MoCl5 adsorbed on bare monoclinic HfO2(-111), coverage 0.76 per nm², intact by r2SCAN+rVV10 (remark: at best metastable, as a reacted form is lower in r2SCAN+rVV10) -> closest bonding distance of adsorbate Cl to surface Hf 2.64 Å, closest bonding distance of adsorbate Mo to surface O 1.80 Å, largest change in Mo–Cl bond distance upon adsorption 0.260 Å
α-cristobalite SiO$_{2}$ (101) with silanol number α$_{OH}$ = 4.9 nm⁻² (single silanols), O atom (in H3O3Si; bonded to H and O; accepting an H bond from O, donating an H bond to O) of the adsorbed product of the step O-SiH3* + O3 → O-SiH2(OOOH)* (earlier: SiH3(NiPr2) binds at O-H and loses NiPr2 as HNiPr2), adsorbed at an areal density of 0.61/nm² by r2SCAN+rVV10 (remark: the product may have lower forms) -> r(O-H) 0.98 Å, O–O bond length 1.42 Å, H···A contact length of the accepted hydrogen bond (D = O) 1.90 Å, d(H···O) of the donated H-bond 1.87 Å, vertical distance above the highest heavy atom of the adsorbate-free surface 1.4 Å
free-standing Al$_{2}$O$_{3}$(010) (θ parent phase, C2/m, thickness of 12 cation layers), indices based on a 11.8 × 2.9 × 5.6 Å unit cell, bare surfaces by r2SCAN+rVV10 (remark: not checked against measurements) -> mean cation q$_{Bader}$ (cation layer 7 from the higher-E$_{vac}$ face) 2.50 e, mean cation q$_{Bader}$ (cation layer 8 from the higher-E$_{vac}$ face) 2.50 e, mean cation q$_{Bader}$ (cation layer 9 from the higher-E$_{vac}$ face) 2.50 e, mean cation q$_{Bader}$ (cation layer 10 from the higher-E$_{vac}$ face) 2.50 e, mean cation q$_{Bader}$ (cation layer 11 from the higher-E$_{vac}$ face) 2.49 e, mean cation q$_{Bader}$ (cation layer 12 from the higher-E$_{vac}$ face) 2.48 e
1T-nickel ditelluride in P$\bar{3}$m1 by r2SCAN + Boltzmann transport with electron-phonon scattering (remark: this method missed its lab check; without dispersion, so weakly bound layers or chains may lie too far apart) -> electron-phonon resistivity at 295 K along [100] 24.7 micro-ohm cm, c-axis phonon-limited resistivity at 295 K 26.7 micro-ohm cm, resistivity due to phonon scattering at T = 295 K (1/σ$_{avg}$, with σ averaged over directions) 25.3 micro-ohm cm, λ$_{mfp}$ at 295 K, from ρλ/ρ$_{e}$-ph 5.91 nm